Simulation summary

We ran r2SCAN meta-GGA on InTaZr2 in P4/mmm, tetragonal and found that its occupation n_4d per Zr atom is 3.1, its zirconium 4d band centre (filled states only, Fermi level at zero) is -1.45 eV, its occupation n_5d per Ta atom is 4.0, its tantalum 5d band centre (filled states only, Fermi level at zero) is -1.15 eV, its occupation n_5s per In atom is 1.1 and its indium 5s band centre (filled states only, Fermi level at zero) is -5.94 eV.

We ran r2SCAN meta-GGA on Ag2HgGeF8 in P2/m and found that its occupation n_4d per Ag atom is 9.9, its occupied Ag 4d band center relative to the valence band maximum is -0.71 eV, its occupation n_5d per Hg atom is 9.8, its occupied Hg 5d band center relative to the valence band maximum is -5.64 eV, its occupation n_4s per Ge atom is 0.5 and its occupied Ge 4s band center relative to the valence band maximum is -9.09 eV.

We ran r2SCAN meta-GGA on La5Ag4Zn in P4/mmm and found that its occupation n_5d per La atom is 2.3, its lanthanum 5d band centre (filled states only, Fermi level at zero) is -1.67 eV, its occupation n_4f per La atom is 0.1, its lanthanum 4f band centre (filled states only, Fermi level at zero) is -1.36 eV, its occupation n_4d per Ag atom is 9.7 and its silver 4d band centre (filled states only, Fermi level at zero) is -5.06 eV.

We ran r2SCAN meta-GGA on Zn3Cr in Cmcm, orthorhombic and found that its occupation n_3d per Cr atom is 5.4, its chromium 3d band centre (filled states only, Fermi level at zero) is -2.01 eV, its occupation n_3d per Zn atom is 10 and its zinc 3d band centre (filled states only, Fermi level at zero) is -7.66 eV.

We ran r²SCAN+rVV10 on Bi2Se4Cl7 in P-1 and found that its occupation n_6s per Bi atom is 2.0, its occupied Bi 6s band center relative to the valence band maximum is -9.39 eV, its occupation n_6p per Bi atom is 1.8, its occupation n_4p per Se atom is 3.9, its occupation n_3p per Cl atom is 5.5 and its occupied Cl 3p band center relative to the valence band maximum is -2.08 eV.

When trimanganese carbide in Cmcm, orthorhombic is calculated with r2SCAN meta-GGA, the occupation n_3d per Mn atom is 5.6, the manganese 3d band centre (filled states only, Fermi level at zero) is -2.86 eV, the occupation n_2p per C atom is 3.6 and the carbon 2p band centre (filled states only, Fermi level at zero) is -5.00 eV.

We ran r²SCAN+rVV10 on C10H8Er2N4O14S in C2/c, monoclinic and found that its occupation n_5d per Er atom is 1.2, its occupied Er 5d band center relative to the valence band maximum is -4.11 eV, its occupation n_2p per C atom is 2.3, its occupied C 2p band center relative to the valence band maximum is -5.48 eV, its occupation n_2p per O atom is 4.8 and its occupied O 2p band center relative to the valence band maximum is -3.21 eV.

When TaVWMo3 in P21/m is calculated with r2SCAN meta-GGA, the occupation n_4d per Mo atom is 5.2 and the molybdenum 4d band centre (filled states only, Fermi level at zero) is -2.50 eV.

When In3AuBa3Ge2 in P-62m, hexagonal is calculated with r2SCAN meta-GGA, the occupation n_5p per In atom is 2.2, the indium 5p band centre (filled states only, Fermi level at zero) is -2.46 eV, the occupation n_4s per Ge atom is 1.6, the germanium 4s band centre (filled states only, Fermi level at zero) is -7.65 eV, the occupation n_4p per Ge atom is 3.5 and the germanium 4p band centre (filled states only, Fermi level at zero) is -1.42 eV.

We ran r2SCAN meta-GGA on Sn2Fe3Ge in P6/mmm, hexagonal and found that its occupation n_4s per Ge atom is 1.6, its germanium 4s band centre (filled states only, Fermi level at zero) is -8.91 eV, its occupation n_4p per Ge atom is 2.9 and its germanium 4p band centre (filled states only, Fermi level at zero) is -3.46 eV.

We ran r²SCAN+rVV10 on Ba2Al2Sb3 in C2/m and found that its occupation n_5p per Ba atom is 6.0, its barium 5p band centre (filled states only, Fermi level at zero) is -14.12 eV, its occupation n_3p per Al atom is 2.0, its occupation n_5s per Sb atom is 1.6, its antimony 5s band centre (filled states only, Fermi level at zero) is -9.39 eV and its occupation n_5p per Sb atom is 4.1.

When GaNiLa2Si2 in Imm2, orthorhombic is calculated with r2SCAN meta-GGA, the occupation n_4s per Ga atom is 1.0, the gallium 4s band centre (filled states only, Fermi level at zero) is -6.97 eV, the occupation n_4p per Ga atom is 2.2, the gallium 4p band centre (filled states only, Fermi level at zero) is -3.11 eV, the occupation n_3p per Si atom is 3.0 and the silicon 3p band centre (filled states only, Fermi level at zero) is -2.49 eV.

We ran r2SCAN meta-GGA on RbTaWO6 in Ima2 and found that its occupation n_2p per O atom is 4.9 and its occupied O 2p band center relative to the valence band maximum is -2.22 eV.

We ran r2SCAN meta-GGA on PtMgGe in F-43m, cubic and found that its occupation n_5d per Pt atom is 9.2, its platinum 5d band centre (filled states only, Fermi level at zero) is -3.68 eV, its occupation n_4s per Ge atom is 1.6, its germanium 4s band centre (filled states only, Fermi level at zero) is -8.70 eV, its occupation n_4p per Ge atom is 3.1 and its germanium 4p band centre (filled states only, Fermi level at zero) is -3.38 eV.

When ScNb3S6 in P6322 is calculated with r2SCAN meta-GGA, the occupation n_3d per Sc atom is 1.6, the occupation n_4d per Nb atom is 4.2, the occupation n_3p per S atom is 4.5 and the occupied S 3p band center relative to the valence band maximum is -4.56 eV.

When CuCa2F6 in P42/mnm, tetragonal is calculated with r²SCAN+U, the occupation n_3d per Cu atom is 9.1, the occupied Cu 3d band center relative to the valence band maximum is -2.88 eV, the occupation n_2p per F atom is 5.8 and the occupied F 2p band center relative to the valence band maximum is -2.64 eV.

When Hf4AlSnN2 in P-6m2 is calculated with r2SCAN meta-GGA, the occupation n_5d per Hf atom is 2.8, the hafnium 5d band centre (filled states only, Fermi level at zero) is -3.22 eV, the occupation n_3p per Al atom is 2.2, the aluminum 3p band centre (filled states only, Fermi level at zero) is -2.82 eV, the occupation n_5s per Sn atom is 1.3 and the tin 5s band centre (filled states only, Fermi level at zero) is -8.30 eV.

We ran r2SCAN meta-GGA on OsPbO3 in Fd-3m, cubic and found that its occupation n_6s per Pb atom is 1.8, its lead 6s band centre (filled states only, Fermi level at zero) is -7.74 eV, its occupation n_6p per Pb atom is 1.3, its lead 6p band centre (filled states only, Fermi level at zero) is -3.70 eV, its occupation n_5d per Os atom is 5.5 and its osmium 5d band centre (filled states only, Fermi level at zero) is -4.38 eV.

We ran r2SCAN meta-GGA on LaZn7Al5 in Imm2 and found that its occupation n_5d per La atom is 2.9, its lanthanum 5d band centre (filled states only, Fermi level at zero) is -2.62 eV, its occupation n_4f per La atom is 0.2, its lanthanum 4f band centre (filled states only, Fermi level at zero) is -1.23 eV, its occupation n_3d per Zn atom is 9.9 and its zinc 3d band centre (filled states only, Fermi level at zero) is -7.93 eV.

When C13H13ClO5 in C2, monoclinic is calculated with r²SCAN+rVV10, the occupation n_2p per C atom is 2.6, the occupied C 2p band center relative to the valence band maximum is -5.35 eV, the occupation n_1s per H atom is 0.6, the occupied H 1s band center relative to the valence band maximum is -5.72 eV, the occupation n_2p per O atom is 4.5 and the occupied O 2p band center relative to the valence band maximum is -4.57 eV.

We ran r2SCAN meta-GGA on In3PtPd12 in P4/mmm, tetragonal and found that its occupation n_5p per In atom is 1.9 and its indium 5p band centre (filled states only, Fermi level at zero) is -3.65 eV.

We ran r2SCAN meta-GGA on Nb2SeSBr2 in Imm2, orthorhombic and found that its occupation n_4p per Br atom is 5.3 and its occupied Br 4p band center relative to the valence band maximum is -3.99 eV.

When HfMnSr2O6 in P4/mmm, tetragonal is calculated with r²SCAN+U, the occupation n_3d per Mn atom is 4.8, the occupied Mn 3d band center relative to the valence band maximum is -4.23 eV, the occupation n_5d per Hf atom is 1.8, the occupied Hf 5d band center relative to the valence band maximum is -3.27 eV, the occupation n_2p per O atom is 5.1 and the occupied O 2p band center relative to the valence band maximum is -2.17 eV.

When BaRh3Ga2 in P6/mmm is calculated with r2SCAN meta-GGA, the occupation n_4p per Ga atom is 2.1 and the gallium 4p band centre (filled states only, Fermi level at zero) is -3.08 eV.